| Compound | Symmetry | Case | Functional | Result |
|---|---|---|---|---|
| half-Heusler LiGaSi | - | Al_Ga center, 1/16 substitution | r²SCAN | lattice parameter along the a axis 5.838 angstrom; mean distance between the dopant and its 8 nearest neighbours 2.568 angstrom; change in cell volume per atom 0.383 % |
| Cu2HgSnTe4 | I-42m | Si_Cu center, 1/8 substitution | r²SCAN | lattice parameter along the a axis 6.294 angstrom; lattice constant c 12.57 angstrom; mean distance between the dopant and its 4 nearest neighbours 2.710 angstrom; change in cell volume per atom 2.763 % |
| FeCo3Pt4 | I4/mmm | - | GGA-PBEsol | lattice parameter along the a axis 5.332 angstrom; lattice constant c 7.367 angstrom |
| Ag2Zn3Ga2 | C2/m | - | r²SCAN | lattice parameter along the a axis 8.593 angstrom; lattice constant b 3.843 angstrom; lattice constant c 6.833 angstrom; ρ_calc 8.122 g/cm3; mean nearest-neighbour distance 2.665 angstrom; interaxial angle β in the conventional cell 92.44 ° |
| AsOF | P2_1/c | P_O center, 25% P substitution | r2SCAN+D3(BJ) | lattice parameter along the a axis 5.306 angstrom; lattice constant b 4.539 angstrom; lattice constant c 9.334 angstrom; mean distance between the dopant and its 2 nearest neighbours 2.412 angstrom; change in cell volume per atom 8.517 % |
| niobium(II) oxide | Pm-3m | W_Nb center, 8.33% W substitution | r²SCAN | lattice parameter along the a axis 4.208 angstrom; mean distance between the dopant and its 4 nearest neighbours 2.073 angstrom; change in cell volume per atom -0.700 % |
| MgSnSi2O6 | R3 | - | HSE06+D3 | lattice parameter along the a axis 4.721 angstrom; lattice constant c 20.39 angstrom; ρ_calc 3.736 g/cm3; mean nearest-neighbour distance 1.817 angstrom; average spacing between adjacent layers 6.798 angstrom |
| Hf4C2SbTe | P-6m2 | B_C center, 1/8 substitution | r²SCAN | lattice parameter along the a axis 3.478 angstrom; lattice constant c 13.43 angstrom; mean distance between the dopant and its 6 nearest neighbours 2.356 angstrom; change in cell volume per atom 0.744 % |